Simulation summary

Task: estimate the DD-PBE0 on HSE06 geometries result for Ti_Ga in gallium(III) arsenide (charge -1, spin 1, about Td symmetry, nucleus: As with 4 Ga at 2.44 to 2.45 Å, 6.21 Å from the atom with the most spin, mean of 12 alike).
Answer: ⁷⁵As NQCC -8.92 MHz and N↑ − N↓ in the atom's Voronoi cell 0.003 electrons

Task: estimate the PBEsol on HSE06 geometries result for the (As_N + Mn_Ga) complex in gallium(III) nitride (charge +1, spin 3/2, about Cs symmetry, nucleus: As with 1 Mn at 2.28 Å and 3 Ga at 2.30 to 2.31 Å, part of the defect, 2.28 Å from the atom with the most spin).
Answer: ⁷⁵As NQCC 107 MHz and N↑ − N↓ in the atom's Voronoi cell -0.072 electrons